Within the Bethe-Salpeter equation (on r²SCAN's bands), O7 Sc2 Ti2 in C2/m is found to have an E_b^BSE (lowest singlet exciton) of 1.373 eV, an energy of the lowest singlet exciton relative to the lowest triplet of 178.8 meV and an E(first non-dark singlet) − E(S_1) of 0.000 meV.
Within the Bethe-Salpeter equation (on r²SCAN's bands), B1 Li3 O3 in P21/c is found to have an E_b^BSE (lowest singlet exciton) of 1.469 eV, an energy of the lowest singlet exciton relative to the lowest triplet of 201.6 meV, a f_osc (first bright exciton, optimal polarization) of 1.0 per nm³, a total oscillator strength f_tot of the first bright exciton of 0.32 per nm³, an E(first non-dark singlet) − E(S_1) of 15 meV and an energy offset ΔE of the lowest optically bright exciton from the lowest singlet state of 752 meV.
Within the Bethe-Salpeter equation (on r²SCAN's bands), Bi6WO12 in R-3 is found to have an E_b^BSE (lowest singlet exciton) of 0.316 eV, an E(first non-dark singlet) − E(S_1) of 0.000 meV and an energy offset ΔE of the lowest optically bright exciton from the lowest singlet state of 0.000 meV.
TaSb3O8 in Pc was studied in the Bethe-Salpeter equation (on r²SCAN's bands), where its E_b^BSE (lowest singlet exciton) equals 0.273 eV, its energy of the lowest singlet exciton relative to the lowest triplet equals 52.2 meV, its f_osc (first bright exciton, optimal polarization) equals 0.4 per nm³, its total oscillator strength f_tot of the first bright exciton equals 0.14 per nm³, its E(first non-dark singlet) − E(S_1) equals 0.000 meV and its energy offset ΔE of the lowest optically bright exciton from the lowest singlet state equals 0.000 meV.